Computed values

Task: estimate the PBEsol result for CdHgTe2 in P4/mmm (remark: doubtful: it includes the strain energy of another functional's geometry).
Answer: excess enthalpy over a mechanical mixture of Fm-3m CdTe and Fm-3m HgTe 0.650 meV/atom